When Zr4Se2Te3S3 (Cm) is calculated with vdW-DF-cx (remark: doubtful: it includes the strain energy of another functional's geometry), the E_form is -1.39 eV atom⁻¹. When Fe2Rh2Ca2AsP3 (C2) is calculated with r2SCAN meta-GGA, the E_form is -0.80 eV atom⁻¹.